Calculated properties

AgBS₂ (space group I4̄2d) was studied in r2SCAN+rVV10, where its enthalpy of formation equals -0.34 eV per atom.
Within r2SCAN+U, Sr₄TiGeV₂O₁₂ (space group P4/mmm) is found to have an enthalpy of formation of -2.97 eV per atom.
Within DFT-r2SCAN, Sr₈Ca₈Y₇Ru₈O₄₈B (space group P1) is found to have an enthalpy of formation of -2.67 eV per atom.
SrPd (space group Cmcm) was studied in DFT-r2SCAN, where its enthalpy of formation equals -0.61 eV per atom.